Simulation summary

According to r2SCAN meta-GGA, Sc4S4TeSe (Imm2) (remark: without LO-TO splitting) has a top zone-centre optical mode of 372 cm-1.
At the EAM (force field) level, Ta2CoAl3 (R-3m, rhombohedral) (uniaxial strain ∥ [11-20]: -0.5%) (remark: doubtful: it relaxed to a cell whose proportions differ from the given one's by over 8%; without LO-TO splitting) shows a top zone-centre optical mode of 454 cm-1.
According to GFN1-xTB (tight binding), Ga2Al2As3Sb (Fmm2, orthorhombic) (remark: without LO-TO splitting) has a top zone-centre optical mode of 331 cm-1.
According to DFT (PBEsol), Rb2CaCl2I2 (I4/mmm) (+2% biaxial strain in the (001) plane, other dimensions held) (remark: without LO-TO splitting) has a top zone-centre optical mode of 239 cm-1.